Crystal & Symmetry & System & Functional & Remark & Result \\
\hline
reaction CH$_2$CHCCH$_2$* + O* → CH$_2$CHCCH* + OH* on the Mo(110) surface & - & - & RPBE//rev-vdW-DF2 & a lower path, on which other bonds change too, may exist & reaction barrier referenced to the separately adsorbed reactants 1.63 eV \\
hydrogen interstitial defect in a-In-Zn-O, In/Zn = 1/1 & - & 162-atom sample no. 4 & r²SCAN & a learned potential made the glass; not checked against measurements & average site energy over all O sites, referenced to the lowest-energy configuration found, q = +1 1.01 eV; σ$_E$ over all O sites, q = +1 0.41 eV \\
SiH2(NHtBu)2 adsorbed on chlorinated monoclinic HfO2(-111), with 2.3 terminal Cl and 6.9 bridging Cl per nm² & - & coverage 0.76 per nm², intact & r2SCAN+rVV10 & - & d$_{min}$(H_ads···Cl_surf), nonbonded 2.64 Å; maximum change in Si–H bond length upon adsorption 0.012 Å \\
an isolated pair of neutral Fe and Re atoms & - & lowest electronic state found, head-on collision, by centre-of-mass energy & scalar-relativistic Hartree-Fock & not checked against measurements & r$_{min}$ at 300 eV 0.849 Å; r$_{min}$ at 1000 eV 0.641 Å; r$_{min}$ at 3000 eV 0.4651 Å \\
a-Si$_3$N$_4$ slab terminated by NH$_2$ (4.3 nm⁻²) and NH (4.3 nm⁻²) & - & reaction NH2* + HexSH → C6H13S* + NH3 (HexSH = hexanethiol), 1.16 nm² cell, gas at 10 Pa & transition-state theory on rev-vdW-DF2//r2SCAN+rVV10 & this method missed its lab check on sticking probabilities; a higher saddle may lie on the way; its edge-sharing tetrahedra may be unusually reactive; one patch of a glass that a learned potential made; the slab has a lower form & Arrhenius activation energy for reaction from the adsorbed state (250 °C) 0.99 eV; base-10 logarithm of the unimolecular rate constant from the adsorbed state in s⁻¹ at 250 °C 2.0; log k$_b$ (base 10, backward reaction, s⁻¹) at 250 °C 10.6; base-10 logarithm of the reactive sticking coefficient, 250 °C -9.1 \\
a 4-layer stack of MoSe2 in AbA BcB CaC AbA stacking & - & sites lettered from the bottom, anions in capitals, doped by two symmetric gates, carriers at 300 K, atoms held fixed, steps are vacuum above minus below, each extrapolated to the plane midway between the outermost atoms & rev-vdW-DF2 & the same calculation in r2SCAN+rVV10 missed its lab check & potential step at a hole density of 3×10¹³ cm⁻² -57.7 mV; potential step at a hole density of 1×10¹³ cm⁻² -110.8 mV; potential step at a hole density of 0.3×10¹³ cm⁻² -146.3 mV; ΔV (undoped) -164.9 mV; out-of-plane potential step at electron sheet concentration n$_s$ = 0.3×10¹³ cm⁻² -145.7 mV; out-of-plane potential step at electron sheet concentration n$_s$ = 1×10¹³ cm⁻² -108.0 mV \\
amorphous InGaZnO4 of low density (5.53 g/cm³) & - & Zn atom (bonded to 3 O; 2.66 Å from the defect) at an O vacancy holding one H (charge -1; as H on metal; the missing O was bonded to 1 Ga and 3 Zn; nearest metals Zn at 2.0 Å, Ga at 2.2 Å, Zn at 2.5 Å, Zn at 2.5 Å and Zn at 2.7 Å) & r²SCAN & not checked against measurements; a learned potential made the glass; it may ionize in a larger cell; metals trap two of the electrons, and in HSE06 such forms are almost never as stable as charge +1; without the cell's charged background, about 0.2 eV higher per unit of positive charge; with the core hole its sign may differ & initial-state Zn 1s core-level shift (CLS) from the mean Zn binding energy in the defect-free film 0.51 eV; defect-induced initial-state shift in the Zn 1s binding energy of the same atom -0.59 eV \\
silicon (Si) & - & substitutional Tl atom (Tl$_{\mathrm{Si}}$), charge 0, spin 1/2, about C3v symmetry, nucleus: Si with 3 Si at 2.32 to 2.35 Å and 1 Tl at 2.53 Å, 4.14 Å from the atom with the most spin, mean of 3 alike & PBEsol on HSE06 geometries & probably depends on the cell's size & local spin population from Voronoi analysis 0.019 electrons \\
gas-phase dissociation Mo(NtBu)2(NH2)2 → Mo(NtBu)2(NH2) + NH2 & - & - & B2GP-PLYP-D3(BJ)//ωB97X-D3(BJ) & not checked against measurements & dissociation energy at 0 K 3.77 eV \\
O-site vacancy in amorphous quaternary In–Ga–Zn–O, In:Ga:Zn = 3:2:1 & - & 174-atom sample no. 2 & HISS + transition-state theory with r2SCAN prefactors & a learned potential made the glass; not checked against measurements; the highest saddle's energy is only estimated; corrected for the glass's own relaxation & trap-limited defect diffusivity at 100 °C as log10(D in cm²/s), E$_F$ at the CBM, trapping in charge state 0 -29.2; trap-limited defect diffusivity at 200 °C as log10(D in cm²/s), E$_F$ at the CBM, trapping in charge state 0 -23.0; trap-limited defect diffusivity at 300 °C as log10(D in cm²/s), E$_F$ at the CBM, trapping in charge state 0 -18.9; trap-limited defect diffusivity at 400 °C as log10(D in cm²/s), E$_F$ at the CBM, trapping in charge state 0 -16.0 \\
gaseous ZnH(OEt) & - & name: ethoxohydridozinc & ωB97M-V//ωB97X-D3(BJ) & not checked against measurements & ionization energy without geometry relaxation 9.50 eV; adiabatic ionisation energy 9.10 eV \\
Ru(CO)$_3$(N$_2$) → Ru(CO)$_2$(N$_2$) + CO (gas phase) & - & - & PBE0-D3(BJ)//ωB97X-D3(BJ) & not checked against measurements & dissociation energy at 0 K 1.80 eV \\
rutile-type TiO$_2$ with 2 substitutional Al on the Ti sublattice and 1 vacancy on the O sublattice per 8-formula-unit cell & - & lowest arrangement found, (101) film at -1% biaxial strain, space group P1, the ideal rutile cell's axes, single domain at 0 K and fixed strain & LDA & the same calculation in r2SCAN+rVV10 missed its lab check; undoped rutile TiO2 comes out much too soft & ⟨ε$_s$⟩ 42.8; static out-of-plane permittivity 57.7; static dielectric constant along a 33.0; ε$_b$(0) 32.5; c-axis static κ 62.7 \\
polar o-phase (Pca21) ZrO$_2$ containing uncompensated O vacancies at a site concentration of 1.56% & - & (001) film at +2% biaxial strain, Zr32O63 cell, single domain, axis 1 the long one and 3 along the polarization as counted from fluorite & GGA-PBEsol & not checked against measurements & stiffness matrix element C44 77 GPa; stiffness matrix element C55 69 GPa; stiffness matrix element C66 100 GPa \\
dissociative (e,2e) reaction of gas-phase TiCl$_3$(OSiH$_3$) leading to neutral TiCl$_2$(OSiH$_3$) and the Cl⁺ ion & - & - & ωB97M-V//ωB97X-D3(BJ) & not checked against measurements & thermochemical threshold at 0 K 16.75 eV \\
reaction Ru(Me-amd)2(CO)2* → Ru(Me-amd)(CO)2* + Me-amd* on Ru(10-15) & - & Me-amd: N,N'-dimethylacetamidinate & r2SCAN+rVV10//rev-vdW-DF2 & the same calculation in rev-vdW-DF2 missed its lab check & E$_{TS}$ − E$_{IS}$, with the adsorbed reactant as initial state 0.12 eV; transition-state energy relative to the gas-phase reactant -6.32 eV \\
Si$_3$Ge:Sb (P-4m2, [Sb] = 2.5×10²⁰ cm⁻³, 0.694% of Si sites) & - & ordered alloy, periodic array of neutral dopants, site beside 2 Si and 2 Ge, at the undoped r2SCAN lattice, site symmetry mm2, no spin-orbit coupling & r²SCAN & the same calculation in HSE06 missed its lab check; another form is close in energy, and other methods may prefer it & calculated shift in bandgap energy from the undoped to the doped crystal (host-like band edges) -0.013 eV \\
bixbyite indium sesquioxide & Ia-3 & vanadium atom occupying an In lattice site, in its lowest form at each charge & HSE06 & not checked against measurements & relaxation volume ΔV$_{rel}$ of the 0 charge state -7.1 Å³ \\
the gas-phase reaction CoCp(CO)2 + Si(OH)(NH2)3 → Co(OSi(NH2)3)(CO)2 + CpH & - & second reactant: a molecular model of a silanol on nitride; surface modeled: silicon nitride & PBE0-D3(BJ)//ωB97X-D3(BJ) & not checked against measurements; the saddle lies below the separated products; another of the model's groups binds in the highest saddle, which may lie too low & enthalpy of activation at 298 K (triplet pathway, from separated reactants) 73.4 kJ mol⁻¹ \\
interstitial Ca atom in organosilicate glass (SiCOH) with 25% CH$_2$ bridges & - & charge +1, mean over cells' lowest sites & r²SCAN & the glass is a bond-switching model & Bader partial charge of calcium 1.18 e; net spin magnetization 1 μ_B \\
Ir + Bi system (two neutral atoms in free space) & - & lowest electronic state found, head-on collision, by centre-of-mass energy & scalar-relativistic PBE0 & not checked against measurements; lacks spin-orbit coupling, which matters here & r$_{min}$ at 1 eV 1.977 Å; r$_{min}$ at 3 eV 1.906 Å; r$_{min}$ at 10 eV 1.763 Å; r$_{min}$ at 30 eV 1.571 Å; r$_{min}$ at 100 eV 1.309 Å \\
gas-phase reaction Al(C2H5)2I → AlH(C2H5)I + C2H4 & - & - & transition-state theory on PBE0-D3(BJ) with Lindemann falloff & the same calculation in ωB97M-V missed its lab check on main-group rates; the saddle lies below the separated products & log10 of the first-order rate constant in s⁻¹ at 300 °C under 100 Pa of N$_2$ 0.7 \\
NH$_3$ binding to [Co(NH$_3$)$_2$(H$_2$O)$_4$]²⁺ in water (giving [Co(NH$_3$)$_3$(H$_2$O)$_3$]²⁺ + H$_2$O) & - & - & PBE0-D3(BJ)/SMD//B3LYP-D4 with no outer waters & the same calculation in ωB97M-V/SMD missed its lab check; the method's mean absolute error on like measurements is 8.8 log units & log10 of the stability constant at 25 °C 4.3 \\
W adlayer on the Si-terminated t-WSi$_2$(112) surface & - & 1.24 nm² cell & optB88-vdW//rev-vdW-DF2 & not checked against measurements; lies above a mixture of thinner and denser layers in rev-vdW-DF2 & adlayer formation energy per adsorbate at 4.8/nm², with bulk W as the reference state 1.15 eV \\